Within transition-state theory on r2SCAN+rVV10, H2 adsorbed on monoclinic ZrO<sub>2</sub>(-111) terminated by 4.5 bridging OH per nm² and carrying the product of the step O-H* + MoO<sub>2</sub>Br<sub>2</sub> → O-MoO<sub>2</sub>Br* + HBr (1.33 nm² supercell) (remark: not checked against measurements) is found to have an E<sub>a</sub>(molecular desorption, 250 °C) in the Arrhenius rate law of 0.09 eV, a base-10 logarithm of the Arrhenius A factor for non-dissociative desorption in s⁻¹ at 250 °C of 13.9, a lg(k<sub>des</sub>/s⁻¹), molecular desorption, T = 150 °C of 12.8 and a lg(k<sub>des</sub>/s⁻¹), molecular desorption, T = 250 °C of 13.0.
Within transition-state theory on r2SCAN+rVV10, Mo(C6H6)2 adsorbed on a full inhibitor layer of aniline (bound by aniline → C6H6N* + ½ H2; 2.7 per nm²) on clean W(110) surface (1.48 nm² supercell) (remark: not checked against measurements; a structure isn't fully relaxed; with estimated vibrations) is found to have an E<sub>a</sub>(molecular desorption, 250 °C) in the Arrhenius rate law of 0.69 eV, a base-10 logarithm of the Arrhenius A factor for non-dissociative desorption in s⁻¹ at 250 °C of 16.4, a lg(k<sub>des</sub>/s⁻¹), molecular desorption, T = 150 °C of 8.2, a lg(k<sub>des</sub>/s⁻¹), molecular desorption, T = 250 °C of 9.8 and a lg(k<sub>des</sub>/s⁻¹), molecular desorption, T = 350 °C of 10.8.
Within transition-state theory on optB88-vdW//r2SCAN+rVV10, bis(ethylcyclopentadienyl)ruthenium adsorbed on 2×1-reconstructed Ge(100) with both atoms of each dimer terminated by one H apiece (1.28 nm² supercell) (remark: not checked against measurements) is found to have an E<sub>a</sub>(molecular desorption, 250 °C) in the Arrhenius rate law of 0.76 eV, a lg(k<sub>des</sub>/s⁻¹), molecular desorption, T = 150 °C of 8.3, a lg(k<sub>des</sub>/s⁻¹), molecular desorption, T = 250 °C of 10.0, a lg(k<sub>des</sub>/s⁻¹), molecular desorption, T = 350 °C of 11.2 and a lg(k<sub>des</sub>/s⁻¹), molecular desorption, T = 450 °C of 12.0.
Within transition-state theory on r2SCAN+rVV10, MoO2Cl2 adsorbed on a full inhibitor layer of isopropanol (bound by iPrOH → C3H7O* + ½ H2; 5.0 per nm²) on clean TiN (100) facet (1.78 nm² supercell) (remark: not checked against measurements; its electronic state is in doubt; the adsorbed precursor is ionized, so this holds only at about one per cell; with estimated vibrations) is found to have an E<sub>a</sub>(molecular desorption, 400 °C) in the Arrhenius rate law of 0.78 eV, a base-10 logarithm of the Arrhenius A factor for non-dissociative desorption in s⁻¹ at 400 °C of 16.4, a lg(k<sub>des</sub>/s⁻¹), molecular desorption, T = 250 °C of 8.8, a lg(k<sub>des</sub>/s⁻¹), molecular desorption, T = 400 °C of 10.6 and a lg(k<sub>des</sub>/s⁻¹), molecular desorption, T = 550 °C of 11.6.
H2O adsorbed on a full inhibitor layer of trimethoxy(phenyl)silane (bound by SiPh(OMe)3 + H* → SiC8H11O2* + CH4O; 2.1 per nm²) on amorphous SiO2 with 4.1 OH per nm² (1.45 nm² cell) was studied in transition-state theory on optB88-vdW//r2SCAN+rVV10 (remark: r2SCAN+rVV10 missed its lab check on layers' densities and losses; one patch of a glass that a learned potential made; the slab has a lower form), where its E<sub>a</sub>(molecular desorption, 250 °C) in the Arrhenius rate law equals 0.64 eV, its lg(k<sub>des</sub>/s⁻¹), molecular desorption, T = 150 °C equals 8.9, its lg(k<sub>des</sub>/s⁻¹), molecular desorption, T = 250 °C equals 10.3, its lg(k<sub>des</sub>/s⁻¹), molecular desorption, T = 350 °C equals 11.3 and its lg(k<sub>des</sub>/s⁻¹), molecular desorption, T = 450 °C equals 12.0.
HfCl4 adsorbed on a full inhibitor layer of trimethoxy(propyl)silane (bound by Si(nPr)(OMe)3 + H* → SiC5H13O2* + CH4O; 2.0 per nm²), less one molecule per cell, on amorphous WO3 with 4.1 OH per nm² (a model of tungsten's native oxide) (1.46 nm² cell) was studied in transition-state theory on r2SCAN+rVV10 (remark: not checked against measurements; one patch of a glass that a learned potential made; with estimated vibrations), where its E<sub>a</sub>(molecular desorption, 250 °C) in the Arrhenius rate law equals 1.60 eV, its base-10 logarithm of the Arrhenius A factor for non-dissociative desorption in s⁻¹ at 250 °C equals 17.8, its lg(k<sub>des</sub>/s⁻¹), molecular desorption, T = 150 °C equals -1.3, its lg(k<sub>des</sub>/s⁻¹), molecular desorption, T = 250 °C equals 2.4 and its lg(k<sub>des</sub>/s⁻¹), molecular desorption, T = 350 °C equals 4.8.
Within transition-state theory on r2SCAN+rVV10, MoCl5 adsorbed on a full inhibitor layer of acetylacetone (enol) (bound by Hacac + OH* → C5H7O2* + H2O; 3.3 per nm²) on OH-terminated amorphous HfO<sub>2</sub> (6.7 OH nm⁻²) (1.19 nm² supercell) (remark: not checked against measurements; an electron may have moved between the precursor and the surface; one patch of a glass that a learned potential made; the adsorbed precursor is ionized, so this holds only at about one per cell; with estimated vibrations) is found to have an E<sub>a</sub>(molecular desorption, 400 °C) in the Arrhenius rate law of 0.82 eV, a base-10 logarithm of the Arrhenius A factor for non-dissociative desorption in s⁻¹ at 400 °C of 16.4, a lg(k<sub>des</sub>/s⁻¹), molecular desorption, T = 250 °C of 8.4, a lg(k<sub>des</sub>/s⁻¹), molecular desorption, T = 400 °C of 10.2 and a lg(k<sub>des</sub>/s⁻¹), molecular desorption, T = 550 °C of 11.3.
Within transition-state theory on r2SCAN+rVV10, (cyclopentadienyl)tris(dimethylamido)hafnium adsorbed on (110) face of molybdenum with a half monolayer of atomic oxygen adsorbed in threefold hollow positions (2×1 periodicity) (1.12 nm² supercell) (remark: not checked against measurements; crowded by its periodic images) is found to have an E<sub>a</sub>(molecular desorption, 250 °C) in the Arrhenius rate law of 1.81 eV, a base-10 logarithm of the Arrhenius A factor for non-dissociative desorption in s⁻¹ at 250 °C of 23.0, a lg(k<sub>des</sub>/s⁻¹), molecular desorption, T = 150 °C of 1.5, a lg(k<sub>des</sub>/s⁻¹), molecular desorption, T = 250 °C of 5.6, a lg(k<sub>des</sub>/s⁻¹), molecular desorption, T = 350 °C of 8.4 and a lg(k<sub>des</sub>/s⁻¹), molecular desorption, T = 450 °C of 10.4.
Within transition-state theory on optB88-vdW//r2SCAN+rVV10, bis(ethylcyclopentadienyl)ruthenium adsorbed on a full inhibitor layer of imidazole (bound by imidazole → C3H3N2* + ½ H2; 4.4 per nm²), less one molecule per cell, on clean Ru(0001) surface (1.57 nm² supercell) (remark: not checked against measurements; with estimated vibrations) is found to have an E<sub>a</sub>(molecular desorption, 250 °C) in the Arrhenius rate law of 0.90 eV, a lg(k<sub>des</sub>/s⁻¹), molecular desorption, T = 150 °C of 7.5, a lg(k<sub>des</sub>/s⁻¹), molecular desorption, T = 250 °C of 9.5 and a lg(k<sub>des</sub>/s⁻¹), molecular desorption, T = 350 °C of 10.9.
MoCl5 adsorbed on a full inhibitor layer of acetic acid (bound by AcOH + OH* → C2H3O2* + H2O; 4.1 per nm²) on amorphous MoO3 with 4.1 OH per nm² (a model of molybdenum's native oxide) (1.46 nm² cell) was studied in transition-state theory on HSE06-D3(BJ)//r2SCAN+rVV10 (remark: not checked against measurements; a structure isn't fully relaxed; one patch of a glass that a learned potential made; the reference layer relaxed to a lower form; with estimated vibrations), where its E<sub>a</sub>(molecular desorption, 400 °C) in the Arrhenius rate law equals 0.79 eV, its lg(k<sub>des</sub>/s⁻¹), molecular desorption, T = 250 °C equals 9.7, its lg(k<sub>des</sub>/s⁻¹), molecular desorption, T = 400 °C equals 11.4 and its lg(k<sub>des</sub>/s⁻¹), molecular desorption, T = 550 °C equals 12.5.
Within transition-state theory on rev-vdW-DF2//r2SCAN+rVV10, H2O adsorbed on a full inhibitor layer of trimethoxy(propyl)silane (bound by Si(nPr)(OMe)3 → SiC5H13O2* + CH3O*; 1.3 per nm²) on pristine C54-TiSi<sub>2</sub>(001) (1.57 nm² supercell) (remark: r2SCAN+rVV10 missed its lab check on layers' densities and losses; the slab has a lower form) is found to have an E<sub>a</sub>(molecular desorption, 250 °C) in the Arrhenius rate law of 0.70 eV, a lg(k<sub>des</sub>/s⁻¹), molecular desorption, T = 150 °C of 7.4, a lg(k<sub>des</sub>/s⁻¹), molecular desorption, T = 250 °C of 9.0, a lg(k<sub>des</sub>/s⁻¹), molecular desorption, T = 350 °C of 10.1 and a lg(k<sub>des</sub>/s⁻¹), molecular desorption, T = 450 °C of 10.8.
Within transition-state theory on rev-vdW-DF2//r2SCAN+rVV10, HfCl4 adsorbed on a full inhibitor layer of bis(dimethylamino)dimethylsilane (bound by SiMe2(NMe2)2 → SiC4H12N* + C2H6N*; 1.3 per nm²) on bare cubic TaN(100), distorted (1.54 nm² supercell) (remark: not checked against measurements; its electronic state is in doubt; the ideal slab's distortion is peculiar to this cell; with estimated vibrations) is found to have an E<sub>a</sub>(molecular desorption, 250 °C) in the Arrhenius rate law of 1.19 eV, a lg(k<sub>des</sub>/s⁻¹), molecular desorption, T = 150 °C of 3.8, a lg(k<sub>des</sub>/s⁻¹), molecular desorption, T = 250 °C of 6.5 and a lg(k<sub>des</sub>/s⁻¹), molecular desorption, T = 350 °C of 8.3.
Within transition-state theory on optB88-vdW//r2SCAN+rVV10, HfCl4 adsorbed on a full inhibitor layer of aniline (bound by aniline + OH* → C6H6N* + H2O; 3.3 per nm²) on hydroxylated hexagonal La<sub>2</sub>O<sub>3</sub>(0001) slab with a surface OH concentration of 10.0 nm⁻² (1.20 nm² supercell) (remark: not checked against measurements; the slab has a lower form; the surface has many forms, and lower ones may exist; with estimated vibrations) is found to have an E<sub>a</sub>(molecular desorption, 250 °C) in the Arrhenius rate law of 0.71 eV, a lg(k<sub>des</sub>/s⁻¹), molecular desorption, T = 150 °C of 10.8 and a lg(k<sub>des</sub>/s⁻¹), molecular desorption, T = 250 °C of 12.4.
Within transition-state theory on rev-vdW-DF2//r2SCAN+rVV10, MoCl5 adsorbed on a full inhibitor layer of (dimethylamino)trimethylsilane (bound by SiMe3(NMe2) + H* → SiC3H9* + C2H7N; 3.4 per nm²), less one molecule per cell, on OH/H-terminated Si(100)-(2×1) (one of each per dimer, all OH on the same side of the dimer row) (1.18 nm² supercell) (remark: not checked against measurements; an electron may have moved between the precursor and the surface; with estimated vibrations) is found to have an E<sub>a</sub>(molecular desorption, 400 °C) in the Arrhenius rate law of 0.90 eV, a lg(k<sub>des</sub>/s⁻¹), molecular desorption, T = 250 °C of 7.7, a lg(k<sub>des</sub>/s⁻¹), molecular desorption, T = 400 °C of 9.6 and a lg(k<sub>des</sub>/s⁻¹), molecular desorption, T = 550 °C of 10.9.
Tricarbonyl(trimethylenemethane)ruthenium adsorbed on a full inhibitor layer of (dimethylamino)trimethylsilane (bound by SiMe3(NMe2) → SiC5H14N* + ½ H2; 2.0 per nm²) on clean Rh(111) surface (0.99 nm² supercell) was studied in transition-state theory on r2SCAN+rVV10 (remark: not checked against measurements; r2SCAN+rVV10's magnetism here may be an artefact; with estimated vibrations), where its E<sub>a</sub>(molecular desorption, 250 °C) in the Arrhenius rate law equals 0.69 eV, its base-10 logarithm of the Arrhenius A factor for non-dissociative desorption in s⁻¹ at 250 °C equals 17.6, its lg(k<sub>des</sub>/s⁻¹), molecular desorption, T = 150 °C equals 9.3, its lg(k<sub>des</sub>/s⁻¹), molecular desorption, T = 250 °C equals 10.9 and its lg(k<sub>des</sub>/s⁻¹), molecular desorption, T = 350 °C equals 12.0.
Mo(C6H6)2 adsorbed on a full inhibitor layer of acetylacetone (enol) (bound by Hacac + NH2* → C5H7O2* + NH3; 3.4 per nm²) on a-Si<sub>3</sub>N<sub>4</sub> with an areal density of 4.3 per nm² for NH<sub>2</sub> and 4.3 per nm² for NH (1.16 nm² supercell) was studied in transition-state theory on HSE06-D3(BJ)//r2SCAN+rVV10 (remark: not checked against measurements; a structure isn't fully relaxed; one patch of a glass that a learned potential made; the slab has a lower form; with estimated vibrations), where its E<sub>a</sub>(molecular desorption, 250 °C) in the Arrhenius rate law equals 0.51 eV, its lg(k<sub>des</sub>/s⁻¹), molecular desorption, T = 150 °C equals 10.3, its lg(k<sub>des</sub>/s⁻¹), molecular desorption, T = 250 °C equals 11.5 and its lg(k<sub>des</sub>/s⁻¹), molecular desorption, T = 350 °C equals 12.3.
Tricarbonyl(trimethylenemethane)ruthenium adsorbed on OH/H<sub>2</sub>O-terminated GaN(0001), with OH on 3/4 and H<sub>2</sub>O on 1/4 of the topmost Ga atoms (1.05 nm² supercell) was studied in transition-state theory on ωB97M-V//r2SCAN+rVV10 (remark: not checked against measurements; the polar slab has an unscreened field; the slab has a lower form), where its E<sub>a</sub>(molecular desorption, 250 °C) in the Arrhenius rate law equals 0.41 eV, its lg(k<sub>des</sub>/s⁻¹), molecular desorption, T = 150 °C equals 12.0 and its lg(k<sub>des</sub>/s⁻¹), molecular desorption, T = 250 °C equals 13.0.
Si(NCO)4 adsorbed on a full inhibitor layer of butanethiol (bound by BuSH → C4H9S* + ½ H2; 6.1 per nm²), less one molecule per cell, on bare Cu(111) (1.48 nm² cell) was studied in transition-state theory on optB88-vdW//r2SCAN+rVV10 (remark: not checked against measurements; with estimated vibrations), where its E<sub>a</sub>(molecular desorption, 250 °C) in the Arrhenius rate law equals 0.83 eV, its lg(k<sub>des</sub>/s⁻¹), molecular desorption, T = 150 °C equals 7.8, its lg(k<sub>des</sub>/s⁻¹), molecular desorption, T = 250 °C equals 9.7 and its lg(k<sub>des</sub>/s⁻¹), molecular desorption, T = 350 °C equals 11.0.
Trimethylindium adsorbed on a full inhibitor layer of (dimethylamino)trimethylsilane (bound by SiMe3(NMe2) + H* → SiC3H9* + C2H7N; 2.7 per nm²), less one molecule per cell, on OH-terminated amorphous Al<sub>2</sub>O<sub>3</sub> (7.2 OH nm⁻²) (1.11 nm² supercell) was studied in transition-state theory on r2SCAN+rVV10 (remark: not checked against measurements; one patch of a glass that a learned potential made; the slab has a lower form; with estimated vibrations), where its E<sub>a</sub>(molecular desorption, 250 °C) in the Arrhenius rate law equals 1.29 eV, its base-10 logarithm of the Arrhenius A factor for non-dissociative desorption in s⁻¹ at 250 °C equals 19.9, its lg(k<sub>des</sub>/s⁻¹), molecular desorption, T = 150 °C equals 4.5, its lg(k<sub>des</sub>/s⁻¹), molecular desorption, T = 250 °C equals 7.5 and its lg(k<sub>des</sub>/s⁻¹), molecular desorption, T = 350 °C equals 9.4.